DFT results

| crystal | system | method | remark | BE(Cl 2p3/2) relative to the Fermi edge with single-line experimental calibration [eV] |
|---|---|---|---|---|
| bare Pt(111) | Cl atom (in Cl3Ti; bonded to Ti, and to Pt of the surface; one of 2 alike) of the adsorbed product of the step TiCl4 → TiCl3* + Cl*, coverage 0.94 per nm² | r2SCAN ΔSCF on r2SCAN+rVV10 geometries | its lab check passed, but had no case like this; the program warned about the relaxation's electronic state; the product may have lower forms | 198.16 |